Task: estimate the PBEsol result for the (110) surface of B2 CoFe in Pm-3m (10.0 Å film).
Answer: calculated energy gap 0.0 eV
In experiments on bulk CoFe (phase not stated), the band gap is 0 eV (metallic, no gap).

Q: What does PBEsol give for ordered Zr0.5Ti0.5C in R-3m?
A: The electronic DOS in a window of about ±0.4 eV centered on the Fermi energy is 0.170 states/eV per atom.

Task: estimate the PBE result for AlAgLi2N2 in Pmn2_1.
Answer: cell parameter a 3.218 angstrom, b 8.269 angstrom, unit-cell edge length c 4.843 angstrom, theoretical density 4.555 g cm⁻³, mean distance to the closest neighbouring atom 1.995 angstrom and shortest nearest-neighbor distance 1.847 angstrom

Q: What does LDA give for a 2D form of PtMnS4 in P2/m (2L)?
A: The largest local magnetic moment (spin contribution) is 2.775 μ_B.

Task: estimate the PBE result for Hg3O2Cl2 in P2_1/c.
Answer: cell parameter a 6.454 angstrom, b 7.097 angstrom, unit-cell edge length c 6.983 angstrom, theoretical density 7.976 g cm⁻³, mean distance to the closest neighbouring atom 2.307 angstrom and cell angle beta (conventional cell) 113.5 deg
As measured, Hg3O2Cl2 (P21/c) has a density of 8.53 g/cm³ (monoclinic, black form).

Q: What does r2SCAN give for CoSc2 in I4/mcm?
A: The electronic DOS in a window of about ±0.2 eV centered on the Fermi energy is 1.082 states/eV per atom.

Task: estimate the MACE-MPA-0 (machine-learned potential) result for BiPTa2O4Se4 in Cm.
Answer: speed of sound (shear waves, polycrystal) 1.551 km s⁻¹ and θD from the mean sound velocity 182.9 K

Task: estimate the PET-OMAD-S (machine-learned potential) result for a neutral molybdenum monovacancy (VMo) in A15 AlMo3 (in the molybdenum-rich limit, using a cell of 32 atoms).
Answer: E_form 3.4 eV